We ran PBEsol on HSE06 geometries on a substitutional Hg impurity at the Si site in low quartz (SiO2) (charge -1, spin 1/2, about C2 symmetry, nucleus: Si with 4 O at 1.58 to 1.64 Å, 3.38 Å from the atom with the most spin, mean of 2 alike) and found that its Voronoi spin population of the atom is 0.004 electrons. When vacancy-mediated Ga diffusion in RuTi in Pm-3m, no. 221 (substitutional on the Ru site, paired with V_Ru) is calculated with optB86b-vdW on r2SCAN geometries (remark: not checked against measurements; an upper bound; activation energies built on it missed their lab check), the activation energy for migration in three dimensions is 3.98 eV and the highest transition-state energy among the impurity hops, referenced to the ground-state impurity–vacancy complex is 3.19 eV. When the MoF5 + SiH3 → MoF4 + SiH3F reaction with all species adsorbed on Si-terminated Mo5Si3(110) is calculated with harmonic transition-state theory on r2SCAN+rVV10//rev-vdW-DF2 (remark: the same calculation in rev-vdW-DF2 missed its lab check on barriers), the 200 °C forward rate constant per site at unit coverages, log10(k/s⁻¹) is -5.5, the 300 °C forward rate constant per site at unit coverages, log10(k/s⁻¹) is -2.1, the 400 °C forward rate constant per site at unit coverages, log10(k/s⁻¹) is 0.2 and the 300 °C reverse rate constant per site at unit coverages, log10(k/s⁻¹) is -2.8. When CH3OH* → CH3O* + H* on Mo(321) precovered with 3.0 (CH3)3CN/nm² (slab area 1.67 × 10⁻¹⁴ cm² per cell) is calculated with harmonic transition-state theory on optB88-vdW//rev-vdW-DF2 (remark: the same calculation in rev-vdW-DF2 missed its lab check on clean surfaces' barriers; the layer has a lower arrangement that the search missed; the search may have missed a lower arrangement of the layer), the log10 k_fwd (s⁻¹) at 200 °C is 11.3, the log10 k_fwd (s⁻¹) at 300 °C is 11.6, the log10 k_fwd (s⁻¹) at 400 °C is 11.9 and the 300 °C reverse rate constant per site at unit coverages, log10(k/s⁻¹) is -5.0. When an O atom (bonded to 1 In and 3 Zn; 2.81 Å from the defect) at an O vacancy holding two H (charge 0; as two H on metals; the missing O was bonded to 3 In and 1 Zn; nearest metals In at 2.0 Å, In at 2.1 Å, Zn at 2.5 Å, In at 2.6 Å and Zn at 3.2 Å) in amorphous mixed oxide of indium, gallium and zinc in the atomic proportions 2:1:3 is calculated with HSE06 on r2SCAN geometries (remark: such values missed their lab check; a learned potential made the glass), the ¹⁷O quadrupolar coupling constant C_Q is 2.86 MHz. We ran DFT-r2SCAN on an O vacancy holding one H in amorphous SnO2 (mean over sites, Fermi level at the conduction band minimum, against ½O2 and ½H2) (remark: a learned potential made the glass; not checked against measurements; some of its traps are shallow in r2SCAN, and may ionise in a larger cell; at some sites another trap is over 1 eV lower) and found that its E_form, charge state -1 is 4.54 eV. When the gas-phase reaction MoBr4 + N2H4 → Mo(NH2NH)Br3 + HBr is calculated with r2SCAN-D4//ωB97X-D3(BJ) (remark: the same calculation in ωB97M-V missed its lab check on activation energies; the saddle lies below the separated products), the enthalpy of activation at 298 K (triplet pathway, from separated reactants) is -14.4 kJ/mol. When the reaction Si-O + NH3 → Si-NH2 + H-O of one molecule with one Si-O bond in a-SiOₓ (x = 1.5, Si44O66 model) (Si–O site (1.63 Å, chosen for a low product energy), reactant complex: attacked Si bonded to 4 O, leaving O to 2 Si, angle 153° relative to the bond) is calculated with r2SCAN+rVV10 (remark: the glass is a bond-switching model), the distance of the departing oxygen atom from the attacked silicon atom is 1.64 angstrom, the Si···N separation of the attacked centre and the guest molecule's N is 3.57 angstrom, the distance d(N–H) between the molecule's N and the H being transferred is 1.02 angstrom and the distance of the transferred hydrogen atom from the leaving oxygen atom is 3.55 angstrom.